Computed values

CO2* → CO* + O* on Mo(110) precovered with 10.7 O/nm², surface cell area 1.12 nm²; harmonic transition-state theory on r2SCAN+rVV10//rev-vdW-DF2 (remark: the same calculation in rev-vdW-DF2 missed its lab check on clean surfaces' barriers; the layer has a lower arrangement that the search missed); log10 of the rate constant of the forward reaction in s⁻¹ at 200 °C: 10.2; log10 of the rate constant of the forward reaction in s⁻¹ at 300 °C: 10.6; log10 of the rate constant of the forward reaction in s⁻¹ at 400 °C: 11.0; log10 of the site-normalized backward rate constant in s⁻¹ at unit coverages, 300 °C: -6.2
reaction RhCp(CO)2* → Rh(cyclo[CCHCHCHCH])(CO)2* + H* on Rh(111) precovered with 1.9 (Cp) per nm², surface cell area 1.57 nm²; harmonic transition-state theory on rev-vdW-DF2 (remark: this method missed its lab check on clean surfaces' barriers; may be too fast, as any rise to the separated fragments isn't counted); log10 of the rate constant of the forward reaction in s⁻¹ at 200 °C: 6.5; log10 of the rate constant of the forward reaction in s⁻¹ at 300 °C: 7.6; log10 of the rate constant of the forward reaction in s⁻¹ at 400 °C: 8.3; common logarithm of the reaction probability per surface collision from the gas phase at 300 °C, layer blocking not included: 0.0
elementary step BH2N(C(CH3)(NCH3))(CH3)* → BH2* + Me-amd* on the (10-11) surface of ruthenium, Me-amd: N,N'-dimethylacetamidinate; harmonic transition-state theory on RPBE//rev-vdW-DF2; log10 of the rate constant of the forward reaction in s⁻¹ at 200 °C: 2.4; log10 of the rate constant of the forward reaction in s⁻¹ at 300 °C: 4.4; log10 of the rate constant of the forward reaction in s⁻¹ at 400 °C: 5.8; log10 of the site-normalized backward rate constant in s⁻¹ at unit coverages, 300 °C: 2.6; log10 of the reaction probability per gas-surface collision at 300 °C: -1.5